Calculated properties

Formula  System  Method  Result
the reaction CHCHCCH* + O* → CHCCHC* + OH* on Rh(100)  -  rev-vdW-DF2  C–H distance in the transition state, breaking bond 1.40 Å; H-O separation at the saddle point for the nascent bond 1.32 Å; modulus of the imaginary harmonic frequency of the transition structure on a rigid slab 1714 1/cm; net atomic Bader charges summed over the adsorbate in the transition state -1.15 e; change in forward activation energy on including zero-point energy -0.14 eV
reaction Ru(acac)2(CO)2* → Ru(CH3C(O)CHC(CH2)O)(acac)(CO)2* + H* on Ru(0001) precovered with 5.7 NH per nm²  1.59 nm² cell, acac: acetylacetonate  rev-vdW-DF2  C–H distance in the transition state, breaking bond 1.43 Å; modulus of the imaginary harmonic frequency of the transition structure on a rigid slab 800 1/cm; net atomic Bader charges summed over the adsorbate in the transition state -1.23 e; change in forward activation energy on including zero-point energy -0.14 eV